First-principles data

Task: estimate the PBEsol result for the band of the bend of CH bonded to two C and Ir (mixed with the skeletal bend at CH bonded to two C and Ir; rock of CH2 bonded to two C; the 5th highest in wavenumber of 5 such; one mode per cell) at the reacting site after the step O-H* + Ir(MeCp)(chd) → O-Ir(chd)* + MeCpH (chd = 1,3-cyclohexadiene) on α-cristobalite SiO2(101) with 4.9 single silanols per nm² (1.6 nm² cell) (remark: not checked against measurements; the product may have lower forms).
Answer: infrared intensity (per cell, field normal to the surface) 0.1 km/mol